Simulation summary

We ran r2SCAN+rVV10 with the gap of HSE06, with independent particles on La5YO6Te3 (space group Imm2) (gap: HSE06, wavelength: 201, period: 100, width: 30, height: 150) and found that its Re(ñ) of the film at 201 nm is 2.39 and its extinction coefficient κ of the film at a wavelength of 201 nm is 1.28.